Computed values

[rVV10] rhombohedral SnGeSb2Se5 (space group R3m, #160): bulk elastic modulus = 35 GPa
[DFT (PBEsol)] orthorhombic Sn2CP4 (space group Aea2, #41): bulk elastic modulus = 22 GPa
[N12] hexagonal ordered Ba0.5Ca0.5O (space group P63/mmc, #194): bulk elastic modulus = 90 GPa
[PET-OMat-S (machine-learned potential)] tetragonal Mg5PdZn (space group P4/mmm, #123): bulk elastic modulus = 49 GPa
[DFT (PBEsol)] LiThNTe (space group R-3m): bulk elastic modulus = 72 GPa
[PET-OMat-S (machine-learned potential)] Sn2SSe3 (space group C2): bulk elastic modulus = 9 GPa
[AM05] rhombohedral BaMgAg2 (space group R-3m, #166): bulk elastic modulus = 38 GPa
[PET-OMAD-S (machine-learned potential)] tetragonal Mo2RuCu (space group P4mm, #99): bulk elastic modulus = 253 GPa
[PET-OMat-S (machine-learned potential)] Cd2Hg2SeTe3 (space group P3m1): bulk elastic modulus = 35 GPa
[DFT (PBEsol)] hexagonal Zr4InC2Se (space group P-6m2, #187): bulk elastic modulus = 143 GPa
[DFT (PBEsol)] CaAuLiGe2 (space group I-4m2): bulk elastic modulus = 69 GPa
[DFT (PBEsol)] KLi2Sb (space group Pmmn): bulk elastic modulus = 18 GPa
[PET-OMat-S+D3(BJ) (machine-learned potential)] Ca3SeO6 (space group R-3): bulk elastic modulus = 118 GPa
[HSE06 hybrid DFT] cubic Ba2CrTeO6 (space group Fm-3m, #225): bulk elastic modulus = 150 GPa
[PET-OMat-S (machine-learned potential)] hexagonal LaCu2Al (space group P63/mmc, #194): bulk elastic modulus = 70 GPa
[BEEF-vdW] NbCoSi (space group F-43m): bulk elastic modulus = 190 GPa